DFT results

Crystal  Case  Functional  Remark  Core-level N 1s binding energy (from the Fermi level, calibrated to one measured line) [eV]  Core-level N 1s binding-energy shift (relative to the substrate's own line) [eV]
structurally distorted (100)-oriented cubic TaN with a bare surface  N atom (bonded to 2 C and Hf, and to Ta of the surface; N-C 1.47 to 1.48 Å, N-Hf 2.13 Å, N-surface Ta 2.37 Å) of intact adsorbed Hf(NEtMe)4, adsorbate coverage of 0.65 per nm²  RPBE ΔSCF on r2SCAN+rVV10 geometries  its lab check passed, but had no case like this; the thin slab distorts; the surface is metastable, as it has a lower form; the slab is probably too thin, so it may be 0.4 eV off; the hole is probably overscreened in this small cell  399.73  1.28